DFT results

Calculations on a Zn atom (bonded to 5 O; 3.86 Å from the defect) at an O vacancy holding one H (charge -1; as H on metal; the missing O was bonded to 3 Ga; nearest metals Ga at 1.5 Å, Ga at 1.9 Å, Ga at 2.0 Å, Zn at 2.5 Å and Zn at 3.4 Å) in amorphous Ga-Zn-O with Ga:Zn = 1:2 with r2SCAN meta-GGA (remark: not checked against measurements; a learned potential made the glass; it may ionize in a larger cell; metals trap two of the electrons, and in HSE06 such forms are almost never as stable as charge +1; without the cell's charged background, about 0.2 eV higher per unit of positive charge; with the core hole its sign may differ) yield an initial-state Zn 1s binding-energy shift (relative to its element's mean in the defect-free film) of -0.43 eV and an initial-state Zn 1s binding-energy shift (relative to the same atom without the defect) of -0.31 eV.